Formula, Symmetry, Theory, Result, expt.
Co2In9K, "P6/mmm, #191", r2SCAN+rVV10, theoretical density 7.17 g/cm³; formation energy with respect to competing phases -3 meV atom⁻¹; cohesive energy (E_coh) 3.01 eV/atom; N(E_F) 0.21 per eV per atom, -
wurtzite MgSe, P63mc, r2SCAN, theoretical density 3.26 g/cm³; formation energy with respect to competing phases -728 meV atom⁻¹; cohesive energy (E_coh) 3.59 eV/atom, "MgSe (phase not stated): density 4.21 g/cm³, cohesive energy 662 kJ/mol (heats of formation)"
CaPd2Zr, "P4/mmm, #123", r2SCAN, theoretical density 6.93 g/cm³; formation energy with respect to competing phases 1 meV atom⁻¹; cohesive energy (E_coh) 4.68 eV/atom; N(E_F) 0.63 per eV per atom, -
Co8Ni23Ru, "P4/mmm, #123", r2SCAN, theoretical density 9.28 g/cm³; formation energy with respect to competing phases 40 meV atom⁻¹; cohesive energy (E_coh) 4.70 eV/atom; N(E_F) 0.96 per eV per atom, -
CaSmAlO4, I4mm, HSE06, theoretical density 5.83 g/cm³; formation energy with respect to competing phases 6 meV atom⁻¹, -
InNi2Sm2, "Cmmm, #65", r2SCAN, theoretical density 8.33 g/cm³; formation energy with respect to competing phases -29 meV atom⁻¹; N(E_F) 0.56 per eV per atom, -
SrIr2O6, P-31m, r2SCAN, theoretical density 7.46 g/cm³; formation energy with respect to competing phases 13 meV atom⁻¹; cohesive energy (E_coh) 5.08 eV/atom, -
BGaNb4, "Cmcm, #63", r2SCAN, theoretical density 8.21 g/cm³; formation energy with respect to competing phases 113 meV atom⁻¹; cohesive energy (E_coh) 6.16 eV/atom; N(E_F) 0.51 per eV per atom, -
Ni2Ta, "I4/mmm, #139", r2SCAN, theoretical density 12.82 g/cm³; formation energy with respect to competing phases 5 meV atom⁻¹; cohesive energy (E_coh) 6.04 eV/atom; N(E_F) 0.39 per eV per atom, -
LaLiNi, "Cmcm, #63", r2SCAN, theoretical density 4.93 g/cm³; formation energy with respect to competing phases 18 meV atom⁻¹; cohesive energy (E_coh) 3.55 eV/atom; N(E_F) 0.80 per eV per atom, -
K3Se4V, "I-42m, #121", r2SCAN+rVV10, theoretical density 2.59 g/cm³; formation energy with respect to competing phases 171 meV atom⁻¹; cohesive energy (E_coh) 3.40 eV/atom, -
Ge2TeSe, R-3m, r2SCAN+rVV10, theoretical density 6.05 g/cm³; formation energy with respect to competing phases 75 meV atom⁻¹; cohesive energy (E_coh) 3.40 eV/atom, -
Ce3Ge7Ni2, "Cmmm, #65", r2SCAN, theoretical density 7.56 g/cm³; formation energy with respect to competing phases 12 meV atom⁻¹; cohesive energy (E_coh) 4.71 eV/atom; N(E_F) 0.39 per eV per atom, -
CuNb2CS2, P3m1, r2SCAN, theoretical density 6.13 g/cm³; formation energy with respect to competing phases 36 meV atom⁻¹; cohesive energy (E_coh) 5.90 eV/atom; N(E_F) 0.25 per eV per atom, -
zircon-type LuO4P, "I41/amd, #141", r2SCAN+rVV10, theoretical density 6.58 g/cm³; formation energy with respect to competing phases -196 meV atom⁻¹; cohesive energy (E_coh) 6.57 eV/atom, density 6.53 g/cm³
BaO6PdSe2, "C2/c, #15", r2SCAN+rVV10, theoretical density 4.92 g/cm³; formation energy with respect to competing phases 14 meV atom⁻¹; cohesive energy (E_coh) 4.32 eV/atom, -